Q: What does r²SCAN+rVV10 give for a neutral Te atom on Si's site in strained Si(001)-2x1:H (+1.5% in-plane, negative for compression) (lateral cell area of 2.44 nm²) (remark: includes a rearrangement of the surface)?
A: The mean tellurium–host bond length in the third atomic layer under a dimer row is 2.58 Å.